* isolated neutral Ar–Cr diatomic system, lowest electronic state found, relative to the separate atoms: scalar-relativistic ωB97M-V (remark: not checked against measurements) interaction energy (0.5 Å apart) 879.5 eV, interaction energy (0.6 Å apart) 518.8 eV, interaction energy (0.7 Å apart) 308.7 eV, interaction energy (0.8 Å apart) 182.5 eV, interaction energy (0.9 Å apart) 114.7 eV, interaction energy (1 Å apart) 76.98 eV
* isolated neutral Y–Y atom pair, lowest electronic state found, relative to the separate atoms: scalar-relativistic ωB97M-V (remark: not checked against measurements) interaction energy (1.3 Å apart) 61.18 eV, interaction energy (1.4 Å apart) 41.10 eV, interaction energy (1.5 Å apart) 27.62 eV, interaction energy (1.6 Å apart) 18.49 eV, interaction energy (1.8 Å apart) 7.697 eV, interaction energy (2 Å apart) 2.676 eV
* isolated neutral Li–N diatomic system, lowest electronic state found, relative to the separate atoms: scalar-relativistic r2SCAN (remark: not checked against measurements) interaction energy (0.05 Å apart) 4502.5 eV, interaction energy (0.07 Å apart) 2904.9 eV, interaction energy (0.1 Å apart) 1772.0 eV, interaction energy (0.125 Å apart) 1273.5 eV, interaction energy (0.15 Å apart) 954.9 eV, interaction energy (0.2 Å apart) 576.6 eV
* isolated neutral Ga–Pd diatomic system, lowest electronic state found, relative to the separate atoms: scalar-relativistic Hartree-Fock (remark: not checked against measurements) interaction energy (0.7 Å apart) 645.0 eV, interaction energy (0.8 Å apart) 392.5 eV, interaction energy (0.9 Å apart) 246.7 eV, interaction energy (1 Å apart) 157.3 eV, interaction energy (1.1 Å apart) 101.1 eV, interaction energy (1.2 Å apart) 63.34 eV
* an isolated pair of neutral He and B atoms, lowest electronic state found, relative to the separate atoms: scalar-relativistic PBE0 (remark: not checked against measurements) interaction energy (0.25 Å apart) 216.8 eV, interaction energy (0.3 Å apart) 152.9 eV, interaction energy (0.35 Å apart) 109.7 eV, interaction energy (0.4 Å apart) 79.55 eV, interaction energy (0.45 Å apart) 58.16 eV, interaction energy (0.5 Å apart) 42.84 eV
* isolated neutral H–Co diatomic system, lowest electronic state found, relative to the separate atoms: scalar-relativistic PBE0 (remark: not checked against measurements) interaction energy (0.05 Å apart) 5398.7 eV, interaction energy (0.07 Å apart) 3412.7 eV, interaction energy (0.1 Å apart) 2018.2 eV, interaction energy (0.125 Å apart) 1422.9 eV, interaction energy (0.15 Å apart) 1054.1 eV, interaction energy (0.2 Å apart) 628.1 eV
* an isolated pair of neutral Ar and Tc atoms, lowest electronic state found, relative to the separate atoms: scalar-relativistic CCSD(T) (remark: not checked against measurements) interaction energy (0.3 Å apart) 5500.3 eV, interaction energy (0.35 Å apart) 3831.5 eV, interaction energy (0.4 Å apart) 2663.7 eV, interaction energy (0.45 Å apart) 1904.0 eV, interaction energy (0.5 Å apart) 1403.7 eV, interaction energy (0.6 Å apart) 812.6 eV
* isolated neutral Pt–Hg diatomic system, lowest electronic state found, relative to the separate atoms: scalar-relativistic CCSD(T) (remark: not checked against measurements) interaction energy (0.45 Å apart) 8158.6 eV, interaction energy (0.9 Å apart) 582.0 eV, interaction energy (1 Å apart) 363.7 eV, interaction energy (1.1 Å apart) 233.9 eV
* isolated neutral F–I diatomic system, lowest electronic state found, relative to the separate atoms: scalar-relativistic ωB97M-V (remark: not checked against measurements) interaction energy (1.1 Å apart) 43.61 eV, interaction energy (1.2 Å apart) 24.28 eV, interaction energy (1.3 Å apart) 12.59 eV, interaction energy (1.4 Å apart) 5.578 eV, interaction energy (1.5 Å apart) 1.437 eV, interaction energy (1.6 Å apart) -0.936 eV
* isolated neutral Nb–Ta diatomic system, lowest electronic state found, relative to the separate atoms: scalar-relativistic r2SCAN (remark: not checked against measurements) interaction energy (0.8 Å apart) 595.0 eV, interaction energy (0.9 Å apart) 353.6 eV, interaction energy (1 Å apart) 211.2 eV
* an isolated pair of neutral Tc and Pt atoms, lowest electronic state found, relative to the separate atoms: scalar-relativistic PBE0 (remark: not checked against measurements; lacks spin-orbit coupling, which matters here) interaction energy (1.8 Å apart) 1.395 eV, interaction energy (2 Å apart) -2.426 eV, interaction energy (2.2 Å apart) -3.572 eV
* an isolated pair of neutral Y and Sb atoms, lowest electronic state found, relative to the separate atoms: scalar-relativistic ωB97M-V (remark: not checked against measurements) interaction energy (0.3 Å apart) 11591.3 eV, interaction energy (0.35 Å apart) 7959.2 eV, interaction energy (0.4 Å apart) 5482.0 eV, interaction energy (0.45 Å apart) 3899.8 eV, interaction energy (0.5 Å apart) 2877.5 eV, interaction energy (0.6 Å apart) 1670.3 eV
* isolated neutral Ne–Na diatomic system, lowest electronic state found, relative to the separate atoms: scalar-relativistic MP2 (remark: not checked against measurements) interaction energy (2.4 Å apart) 0.174 eV, interaction energy (2.6 Å apart) 0.126 eV, interaction energy (2.8 Å apart) 0.092 eV
* isolated neutral N–I diatomic system, lowest electronic state found, relative to the separate atoms: scalar-relativistic Hartree-Fock (remark: not checked against measurements) interaction energy (0.5 Å apart) 788.0 eV, interaction energy (0.6 Å apart) 451.8 eV, interaction energy (0.7 Å apart) 272.9 eV, interaction energy (0.8 Å apart) 174.1 eV, interaction energy (0.9 Å apart) 114.7 eV, interaction energy (1 Å apart) 73.78 eV
* isolated neutral Ca–Mn diatomic system, lowest electronic state found, relative to the separate atoms: scalar-relativistic ωB97M-V (remark: not checked against measurements) interaction energy (0.5 Å apart) 964.6 eV, interaction energy (0.6 Å apart) 534.9 eV, interaction energy (0.7 Å apart) 291.1 eV, interaction energy (0.8 Å apart) 169.0 eV, interaction energy (0.9 Å apart) 105.1 eV, interaction energy (1 Å apart) 66.74 eV
* isolated neutral Br–W diatomic system, lowest electronic state found, relative to the separate atoms: scalar-relativistic ωB97M-V (remark: not checked against measurements) interaction energy (0.8 Å apart) 530.7 eV, interaction energy (0.9 Å apart) 328.5 eV, interaction energy (1 Å apart) 207.7 eV